RPBE on r²SCAN geometries gives Na migration by the vacancy mechanism in Ti3SiC2 (P63/mmc) (on Si's site, paired with a vacancy of Si) (remark: the same calculation in r2SCAN missed its lab check) an activation energy for diffusion with a frozen-in vacancy concentration of 0.87 eV.

r²SCAN+rVV10 with PBEsol's Born charges and ε∞ gives a (111) superlattice of perovskite BaTiO3 and CaTiO3 (3 and 1 cation planes in turn, stress-free, space group P1, pseudocubic axes a ≤ b ≤ c, single domain at 0 K and fixed strain) (remark: this method missed its lab check; the cell is polar, so this may be a frozen ferroelectric's response) an average static permittivity ⟨εs⟩ of 188, an out-of-plane static relative permittivity of 183, a static dielectric constant ε0 in the a direction of 356, a static dielectric constant along b of 180 and a static relative permittivity along the c axis of 27.1.

PBE0-D3(BJ)//ωB97X-D3(BJ) gives the product complex of the gas-phase ligand exchange TiH2CpCl + SiH4 → TiH3Cp + SiH3Cl (singlet) (remark: not checked against measurements) a ΔH(298 K) relative to separated reactants of 46.8 kJ/mol.

ωB97M-V/SMD//B3LYP-D4 predicts that the wet step in which aqueous HF₂⁻ breaks the Sn-O bond of Sn(CH₃)₂(OH)-OSn(OH)₂CH₃ (tin-oxo resist cluster model) (extra explicit waters: 3, etchant: 1 M, path: new group binds to the metal first) (remark: this method missed its lab check; includes the metal's uptake of water; the metal may hold too few waters; forms with a further bridge, which can be much lower, were left out) has an electronic energy of the reactant complex relative to the isolated reactants of -81.6 kJ/mol, an electronic energy of TS1 (Sn–F bond formation and H transfer) relative to the separated reactants of -60.9 kJ/mol, an electronic energy ΔE of intermediate 1 (bond unbroken, new ligand other than H₂O on the metal centre) with respect to the free reactants of -99.7 kJ/mol, an electronic energy of IM2 (uncleaved, with a new non-water group attached to the metal) relative to the sum of the isolated reactant energies of -118.9 kJ/mol, a relative electronic energy of TS3 (transfer of 2 H, separated reactants = 0) of -70.7 kJ/mol and a ΔE_elec of I3 relative to the reactant asymptote, bond intact and a new group other than water on the metal of -125.3 kJ/mol.

RPBE on r²SCAN geometries gives Mo on Au's site in Au (Fm-3m) a local magnetic moment on Mo of 2.02 μB.

optB86b-vdW gives a bilayer of H-MoSTe (S-Mo-Te from the bottom) on H-MoSTe (Te-Mo-S from the bottom) sliding from AbA BcB to AbA CaC stacking (sites labeled bottom to top, uppercase for anions and lowercase for cations) (remark: not checked against measurements; sensitive to the choice of valence shells) a binding energy per area between adjacent layers of 25.73 meV/Å², a sliding energy barrier of 18.56 meV per unit cell, an area-normalized sliding barrier of 1.922 meV/Å² and an interlayer shear strength of 503 MPa.

DD-PBE0 on HSE06 geometries predicts that Si on Hf's site next to a vacancy of Hf in HfSiO4 (I41/amd) (charge -1, spin 1/2, about C1 symmetry, nucleus: Hf with 8 O at 1.98 to 2.36 Å, 2.36 Å from the atom with the most spin) (remark: the isotropic part lacks core polarization) has an A_iso(¹⁷⁷Hf) of -11.8 MHz and a ¹⁷⁷Hf dipolar HFC A_dip (A∥ = A_iso + 2A_dip) of -0.49 MHz.

collision-limit rate theory on ωB97M-V//ωB97X-D3(BJ) predicts that the bimolecular gas-phase exchange ScCl₃ + Ga(CH₃)₃ → Sc(CH₃)Cl₂ + Ga(CH₃)₂Cl (remark: not checked against measurements; no saddle was found, and the real rate may be far lower) has a base-10 logarithm of an upper bound on the probability of reaction per collision (100 °C, high-pressure limit) of -7.7, a base-10 logarithm of an upper bound on the probability of reaction per collision (200 °C, high-pressure limit) of -5.8, a base-10 logarithm of an upper bound on the probability of reaction per collision (300 °C, high-pressure limit) of -4.5 and a base-10 logarithm of an upper bound on the probability of reaction per collision (400 °C, high-pressure limit) of -3.6.

harmonic transition-state theory on rev-vdW-DF2 predicts that the reaction SiHCl3* → SiHCl2* + Cl* on Si-terminated tetragonal WSi2(112) precovered with 14.5 Si per nm² (1.24 nm² cell) (remark: this method missed its lab check on clean surfaces' barriers; the search may have missed a lower arrangement of the layer; the saddle is mainly another motion than the bond's breaking) has a log10 of the reaction probability per gas-surface collision at 300 °C of -3.7.

transition-state theory on r²SCAN+rVV10 gives the reaction Ta-O + H2S → Ta-SH + H-O of one molecule with one Ta-O bond in non-crystalline Ta₂O₅ (for one representative 2.02 Å Ta–O bond, attacked Ta coordinated by 6 O, leaving O by 2 Ta, Ta–O–Ta angle 167°) (remark: not checked against measurements; a learned potential made the glass; other bonds change too; the search is unsure in glasses with a metal; includes the molecule's move from another atom, where it may react more easily; the attacked bond doesn't fully break; no tunnelling or back reaction) a log10 of the reaction rate constant k in s⁻¹ at 400 °C, starting from the molecular precursor state beside the bond of 2.1 and a log10 of the reaction rate constant k in s⁻¹ at 900 °C, starting from the molecular precursor state beside the bond of 6.9.

r2SCAN gives Li_{Ga}-Mg_{Ga} in GaN (most favourable atomic arrangement for each defect charge) (remark: the pair may not be bound; not checked against measurements) a (-2/-3) thermodynamic transition level above the valence band edge of 1.47 eV, a dε(-2/-3)/dP, referenced to the VBM of 3 meV/GPa and a pressure coefficient of the depth of the (-2/-3) charge transition level below the conduction band edge of 33 meV/GPa.

r²SCAN + dilute-defect thermodynamics with r²SCAN vibrations predicts that Mo substituting for Si and paired with an Si self-interstitial in tetragonal MoSi₂ (I4/mmm) (most stable configuration found) (remark: not checked against measurements; may not be converged with the cell's size) has a log10 of the equilibrium defect concentration per lattice site at 400 °C in the stoichiometric crystal of -61.0, a log10 of the equilibrium defect concentration per lattice site at 400 °C with 0.2 at.% excess Mo of -39.2 and a log10 of the equilibrium defect concentration per lattice site at 400 °C with 0.2 at.% excess Si of -75.7.

r2SCAN gives v_{In}-v_{O} in bixbyite In₂O₃ (Ia-3) (6-coordinate In site, mean In–O bond length 2.19 Å, spin-only moments 2 μB (charge +3) and 1 μB (charge +2)) (remark: the same atoms are lower as another defect; one charge would lose its carrier to a band; such energies were too low in their lab check) a vertical luminescence energy for conduction-band electron capture, initial defect charge +3 of 1.23 eV.

HSE06 gives P_{C}-P_{Si} in 4H-SiC (C_h–Si_k site pair, total magnetization 0 μ_B (q = +2) and 1 μ_B (q = +1)) (remark: one charge is never the lowest (negative U); the pair isn't bound at some charges) a ΔQ in the one-dimensional configuration coordinate diagram (+2/+1) of 1.42 amu^½ Å and a largest atom displacement on changing charge state, +2/+1 of 0.21 Å.

RPBE//rev-vdW-DF2 predicts that CH₃CH₂I* → CH₃CHI* + H* on Rh(111) with 2.5 Me-amd per nm² (1.57 nm² cell, Me-amd: N,N'-dimethylacetamidinate) (remark: the barrier may be too high, as the path starts above the reactants' lowest state; the reactant is unbound in this method, so this means little) has an activation energy (Ea) relative to the adsorbed reactant state of 1.84 eV.

ωB97M-V//r²SCAN+rVV10 gives the reaction Ba* + 2 F* + 2 NH3(g) → Ba vacancy + BaF2(NH3)2(g) at a top Ba atom (originally bonded to 7 F) on BaF₂(111) surface (A = 1.48 nm² per surface cell) (remark: not checked against measurements) an overall energy of reaction per atom etched of 4.83 eV.

r2SCAN predicts that BP (F-43m) with Si on 6.25% of the B sites (2.7×10²¹ cm⁻³) (periodic array of neutral dopants, at the undoped r2SCAN lattice, no spin-orbit coupling) (remark: not checked against measurements) has a M_rms·V_cell for dopant scattering of electrons (q = 1.39 Å⁻¹, states 0.10 eV from Ec) of 34 eV Å³.

LAK on r²SCAN geometries predicts that rutile GeO2 (P42/mnm) with Ta on 2.08% of the Ge sites (7.5×10²⁰ cm⁻³) (periodic array of neutral dopants, at the undoped r2SCAN lattice, no spin-orbit coupling) (remark: not checked against measurements; dopant states pin the Fermi level, so the carrier count is an estimate) has a Ta contribution to the conduction band minimum of 5.0 % and a conduction band edge spin splitting (minority minus majority) of 0.022 eV.

r²SCAN+rVV10 on r²SCAN geometries predicts that the recoil ejection of H from the surface of hydrogen-terminated Si₀.₅Ge₀.₅ (100)-(2×1) with singly capped dimer atoms, modified by adding 2.4 × 10¹⁴ cm⁻² of HCl (hydrogen at a depth of 1.84 Å from the slab's highest atom, attached through 1 H–Ge bond, recoiling perpendicularly outward, 0 K, 1.22 nm² cell) (remark: not checked against measurements) has an unrelaxed removal energy of neutral H (all atoms fixed) of 3.19 eV.

r2SCAN gives an In atom (bonded to 6 O; 3.79 Å from the defect) at an O vacancy (charge 0; the missing O was bonded to 4 In; nearest metals In at 2.0 Å, In at 2.0 Å, In at 2.5 Å, In at 2.6 Å and In at 3.3 Å) in amorphous In-Zn-O with In:Zn = 2:1 (remark: such values missed their lab check, which had only other elements; a learned potential made the glass; it may ionize in a larger cell; includes a lasting rearrangement of the glass) a ¹¹⁵In C_Q of 171 MHz and a quadrupolar asymmetry parameter ηQ of 0.71.

PBEsol predicts that diffusive transport of sulfur along the Cu(111)/TiN(111) coincidence interface (TiN terminated by N) (commensurate 4:3 interface supercell, rotated 30°, TiN strained -2.4%/-2.4%) (remark: the same calculation in r2SCAN missed its lab check; an idealized interface) has a relative energy of substitutional S, referenced to the most stable S state there of 0.00 eV and an energy of substitutional S paired with an Cu-site vacancy, relative to the lowest-energy S state there of 0.07 eV.

r2SCAN predicts that tetragonal Pt₂Si (I4/mmm) (tensile axis ∥ [100], all other σij = 0) has an effective elastic modulus of the slowest sound wave at tensile strain ε = 9.4% of 12.5 GPa.

r2SCAN gives an O atom (bonded to 2 In and 2 Zn; to 2 In and 1 Zn without the defect; 3.92 Å from the defect) at an O vacancy holding one H (charge -1; as H on metal; the missing O was bonded to 3 In and 1 Ga; nearest metals In at 2.2 Å, In at 2.6 Å, Ga at 2.7 Å, In at 2.8 Å and In at 3.3 Å) in amorphous In-Ga-Zn oxide (In:Ga:Zn = 5:1:6) (remark: not checked against measurements; a learned potential made the glass; it may ionize in a larger cell; metals trap two of the electrons, and in HSE06 such forms are almost never as stable as charge +1; without the cell's charged background, about 0.2 eV higher per unit of positive charge; with the core hole its sign may differ) an initial-state oxygen 1s core-electron binding energy minus its mean value in the film without defects of -0.06 eV and an initial-state ΔBE(O 1s) vs. the same atom without the defect of 0.35 eV.

PBEsol with a finer k-mesh on r²SCAN+rVV10 geometries predicts that a wurtzite Al₀.₈₆Sc₀.₁₄N(0001) capacitor with Ti(0001) electrodes under short-circuit boundary conditions (8 cation planes across the film, ordered cation sublattice with zigzag chains of the minority species, film's in-plane lattice imposed on hcp Ti, no domain walls) (remark: the same calculation in HSE06 missed its lab check; an interface reacted) has an electron injection barrier at the electrode from which the polarization points away of 0.62 eV, an EC − EF at the interface that the polarisation points towards of 1.62 eV, a Φp (P pointing away from the interface) of 2.78 eV and a φBp at the interface where P points from the film into the electrode of 1.78 eV.

HSE06 on r²SCAN geometries predicts that a Zn atom (neighbours O at 1.96, 2.12 and 2.15 Å; H at 1.78 Å; nearest metal Zn at 2.51 Å; 1.56 Å from the defect) at an O vacancy holding one H (charge -1; as H on metal; the missing O was bonded to 1 Ga and 3 Zn; nearest metals Zn at 1.6 Å, Zn at 1.8 Å, Ga at 1.9 Å, Zn at 2.0 Å and In at 3.4 Å) in amorphous InGaZnO4 (remark: such values missed their lab check; a learned potential made the glass; metals trap two of the electrons, and in HSE06 such forms are almost never as stable as charge +1) has a ⁶⁷Zn C_Q of 7.9 MHz and a quadrupolar asymmetry parameter ηQ of 0.62.

r²SCAN-D4//ωB97X-D3(BJ) predicts that an intermediate in the gas-phase ligand metathesis TaCl₅ + In(CH₃)₃ → Ta(CH₃)Cl₄ + In(CH₃)₂Cl (singlet state, off-pathway, with both old and new bonds present) (remark: not checked against measurements) has a ΔH(298 K) relative to separated reactants of -64.4 kJ/mol.

r2SCAN predicts that interstitially incorporated In in amorphous La₂O₃ (most stable site in each amorphous cell, cell-averaged) (remark: not checked against measurements; a learned potential made the glass; charge or spin leaves the guest in some cells) has a (+1/0) thermodynamic transition level above the valence band edge of 2.98 eV.

r²SCAN with a full core hole predicts that an O atom (neighbours Ga at 1.92 Å (which has 4 O), Ga at 2.00 Å (4 O), Ga at 2.01 Å (5 O), Ga at 2.34 Å (5 O); 2.07 Å from the defect) at an O vacancy (charge +2; the missing O was bonded to 3 Ga; nearest metals Ga at 1.7 Å, Ga at 2.1 Å, Ga at 2.8 Å, Ga at 3.1 Å and Ga at 3.6 Å) in amorphous Ga₂O₃ (a-Ga₂O₃) (remark: such values missed their lab check; a learned potential made the glass; includes a lasting rearrangement of the glass) has an O K-edge absorption onset shift relative to the same atom without the defect of -0.41 eV and an E_centroid(with defect) − E_centroid(without defect) for the same atom's O K-edge absorption of -0.51 eV.

RPBE predicts that a single Sn adatom at a close-packed step of fcc Co(100) (remark: the same calculation in r2SCAN+rVV10 missed its lab check on barriers) has a hop barrier on the terrace at the top of the step of 0.362 eV, a migration barrier along the step bottom, by hopping of 0.206 eV, a step-edge crossing barrier for a downward hop, referenced to the adatom at the upper edge of 0.621 eV, an excess energy of the hop-down transition state over the terrace-hop transition state of 0.309 eV, an activation energy for step descent via the exchange mechanism, starting at the upper edge of 0.850 eV and a ΔEES for the exchange mechanism, ETS(descent) − ETS(terrace) of 0.538 eV.

HSE06 gives Mg_{Zn}-Sn_{Zn} in ZnO (charge +1, spin 1/2, about Cs symmetry, nucleus: Sn with 4 O at 2.02 to 2.03 Å, part of the defect and with the most spin) (remark: probably depends on the cell's size) a Voronoi atomic spin population ρ of 0.188 electrons, a s contribution to the site's PAW-sphere spin magnetisation of 0.196 electrons, a p-projected spin magnetization within the atom's PAW sphere of -0.012 electrons, a d contribution to the site's PAW-sphere spin magnetisation of -0.002 electrons and a Nf↑ − Nf↓ in the atom's PAW sphere of 0.024 electrons.

PBEsol ΔSCF on r²SCAN+rVV10 geometries predicts that an N atom (in C4H13N2Si; bonded to 2 C and Si; one of 2 alike) of the adsorbed product of the step Ge-H* + SiH(NMe2)3 → Ge-SiH(NMe2)2* + HNMe2 on germanium (100) surface in the 2×1 reconstruction with one hydrogen atom bonded to each dimer atom (adsorbate coverage of 0.78 per nm²) (remark: not checked against measurements; the product may have lower forms) has a ΔEB(N 1s) relative to gas-phase 3DMAS (N bound to 2 C and Si) of -0.92 eV.

RPBE predicts that the Σ5 (210)[001] symmetric tilt grain boundary in CsCl-type NiAl (loaded normal to the GB at 0 K, lateral dimensions fixed, 88-site bicrystal, minimum width 5.7 Å, GB spacing 14 Å, 450 eV cutoff, strain relative to the clean bicrystal length, tension positive) (remark: not fully relaxed) has a normal stress at 14.25% strain of 10.6 GPa, a normal stress at 15% strain of 10.6 GPa, a normal stress at 18% strain of 10.5 GPa and a normal stress at 21% strain of 10.8 GPa.